V4SiSe8 (001) surface [F-43m], thickness t = 10.0 Å
functional: PBEsol
surface energy per unit area: 0.35 J/m^2

Cu2In2Sb (100) surface [C2/m], thickness t = 4.3 Å
functional: HSE06
average DOS within approximately ±0.2 eV of the Fermi level: 0.638 states/eV per atom

Au6Cu3Ga2 (100) surface [P-1], thickness t = 13.7 Å
functional: HSE06
remark: doubtful: it includes the strain energy of another functional's geometry
surface energy per unit area: 1.01 J/m^2

CaBiS2Br (010) surface [C2/m], thickness t = 6.0 Å
functional: PBEsol
theoretical direct band gap: 1.357 eV

TiVMoCo [F-43m]
functional: r²SCAN
theoretical band gap: 0.00 eV

ZrCoSi [P4/nmm]
functional: PBEsol+DMFT
largest local d moment surviving at long times in the paramagnet: 0.162 μ_B
largest equal-time local magnetic moment of any d shell: 1.393 μ_B
mass enhancement m*/m: 1.168

LiRhGa2 [Fm-3m], neutral missing lithium atom, 64 atoms per supercell
functional: r²SCAN+rVV10+SOC
average DOS within approximately ±0.4 eV of the Fermi level: 0.350 states/eV per atom

K2SnHfSe4 [P2/m], gallium incorporated on the tin sublattice, on 1 of 4 sublattice sites
functional: r²SCAN+rVV10
theoretical E_LUMO − E_HOMO: 0.000 eV

wurtzite zinc monosulfide [P6_3mc], beryllium incorporated on the zinc sublattice, on 1 of 18 sublattice sites
functional: HSE06
theoretical widest band gap in the vicinity of the Fermi level: 3.473 eV
theoretical E_LUMO − E_HOMO: 3.473 eV
experiment: undoped ZnS (2H, P63mc): band gap 3.91 eV (2 K, gap at Gamma)

CaMgLa2 [P4mm]
functional: PBEsol
incompressibility: 25 GPa

MoAl12 [Im-3]
functional: optB88-vdW
remark: doubtful
average DOS within approximately ±0.4 eV of the Fermi level: 0.314 states/eV per atom

LaScP (100) surface [I4/mmm], thickness t = 4.2 Å
functional: r²SCAN
theoretical band gap: 0.00 eV